At the hybrid DFT (HSE06) level, BaYCuCoO5 in P4mm shows a calculated Eg of 2.48 eV.
According to DFT (r2SCAN), Cs3Li2PbF9 (cesium lithium lead fluoride) in P-3m1 has a conduction-band effective mass parallel to the ab plane of 1.3 m0 and an electron effective mass along c of 2.9 m0.
At the DFT (r2SCAN) level, Mg6Ni16Si7 (magnesium nickel silicide) in Fm-3m shows a DOS(EF) of 0.58 per eV per atom.
According to DFT (r2SCAN), Sr2Au2Zn in C2/m has a mean Bader charge on strontium atoms of 1.36 e, a mean Bader charge on gold atoms of -1.34 e and a mean Bader charge on zinc atoms of -0.04 e.
At the DFT (r2SCAN) level, YCu11Si (yttrium copper silicide) in C2/m shows a real dielectric function ε1(633 nm) of -11 and an imaginary part of the dielectric function at 633 nm of 13.
According to DFT (r2SCAN), the 99Ru Mössbauer spectrum of Sr3RuN3 (strontium ruthenium nitride) in Cmcm has a Ru Mössbauer isomer shift with respect to ruthenium metal of 0.25 mm/s, an electric quadrupole interaction parameter eQV_zz for ruthenium of -0.49 mm/s, a zz component of the Ru electric-field-gradient tensor in its principal axis system of -6.30 ×10²¹ V/m² and a η of the EFG at Ru of 0.14.
At the DFT (r2SCAN) level, HfZr2Fe4As4 (hafnium zirconium iron arsenide) in Pm shows a DOS at EF with SOC of 0.28 per eV per atom.
At the DFT (r2SCAN) level, GdCuTeS in P21/c shows a formation energy of -1.35 eV per atom.